## HfCaSi2O7 in No. 5
HSE results
computed least direct gap: 6.95 eV

## NbLa3O7 in No. 63
HSE results
computed least direct gap: 4.47 eV